When AlTiN2 [R-3m] is calculated with DFT (LDA), the calculated density is 4.95 g cm⁻³, the ΔE vs. competing phases is 176 meV per atom and the density of states at the Fermi level is 0.31 per eV per atom. When NbB3 [C2/c] is calculated with DFT-r2SCAN, the elongation of the Wulff polyhedron is 1.02, the flatness of the equilibrium crystal shape is 1.67, the largest {hkl} Wulff area fraction is 32 %, the area-weighted mean surface energy from the Wulff construction is 2.01 J/m², the E_form (5 nm NP) is -0.368 eV/atom and the Wadell sphericity of the Wulff polyhedron is 0.88.